{"compound": "a-SiO₂ with 4.1 OH/nm²", "system": "etch step (*O)2Si(OH)2 + H2O(g) + H2O(g) → (*O)Si(OH)3 + *OH + H2O(g) (H2O breaking the Si-O back bond, with a second H2O as the proton's relay), reactant-state bonds at one Si centre: r(Si–O) = 1.60/1.63/1.64/1.64 Å, cell area = 1.45 nm²", "method": "r2SCAN+rVV10", "remark": "one patch of a glass that a learned potential made; one site of one small amorphous model; the surface is metastable, as it has a lower form", "zero-point correction to the activation barrier (from the adsorbed state) [eV]": 0.02, "zero-point correction to the transition-state energy (relative to the separated reactants) [eV]": 0.19, "zero-point correction to the co-adsorption energy of both molecules before reaction [eV]": 0.16}
{"compound": "otherwise H-covered Si(001) with a (2×1) reconstruction", "system": "reaction SiH2Cl* + H* → SiH2* + HCl(g) (elimination from an adsorbed fragment; the group's Cl leaves with the other site's H, and its Si atom bonds to that site) at neighbouring atoms of two dimers in one row (Si-SiH2Cl and Si-H), 2.36 nm² surface cell", "method": "r2SCAN+rVV10", "zero-point correction to the activation barrier (from the start of the path) [eV]": -0.11, "zero-point correction to the reaction energy (to the separated products) [eV]": -0.08}
{"compound": "H-covered Si(001)-2×1, strained by +1.5% in its plane", "system": "reaction Ge (second layer) + Si (top layer) → Ge (top layer) + Si (second layer) (direct exchange between the top two layers; the two bonded atoms swap places directly, with no adatom or vacancy to help), 2.44 nm² cell", "method": "r2SCAN+rVV10", "remark": "a bare dimer is flat rather than buckled in some state; on this stretched face a flat dimer may be lower", "zero-point correction to the activation barrier [eV]": -0.09, "zero-point correction to the reaction energy [eV]": -0.01}
{"compound": "β-Si₃N₄(0001) with 6.0 surface NH₂ and 6.0 surface NH species per square nanometre", "system": "reaction N-H* + SiH2(NHtBu)2 → N-SiH2(NHtBu)* + tBuNH2 (first ligand exchange), 1.50 nm² surface cell", "method": "r2SCAN+rVV10", "zero-point correction to the activation barrier (from the adsorbed state) [eV]": -0.10, "zero-point correction to the transition-state energy (relative to the separated reactants) [eV]": -0.08, "zero-point correction to the adsorption energy before reaction [eV]": 0.02, "zero-point correction to the reaction energy (from the separated reactants to the separated products) [eV]": 0.03}
{"compound": "clean Ge(001)-(2×1)", "system": "reaction Ge2H6(g) → GeH3* + GeH3* (dissociative adsorption; the two halves go to facing atoms of two dimer rows) at whichever two nearby dimer atoms give the lowest path (bare Ge and bare Ge), 2.56 nm² surface cell", "method": "r2SCAN+rVV10", "zero-point correction to the activation barrier (from the adsorbed state) [eV]": 0.00, "zero-point correction to the transition-state energy (relative to the separated reactants) [eV]": 0.01, "zero-point correction to the adsorption energy before reaction [eV]": 0.00, "zero-point correction to the reaction energy (from the separated reactants to the product) [eV]": 0.02}